FeHfP (space group Pnma), (100) slab, 6.2 Å thick film by DFT-r2SCAN -> density of states within about 0.2 eV of the Fermi energy 0.711 states/eV per atom
Sc2CuGa2 (space group C2/m), (010) surface, 8.2 Å film by AM05 -> density of states within about 0.2 eV of the Fermi energy 0.820 states/eV per atom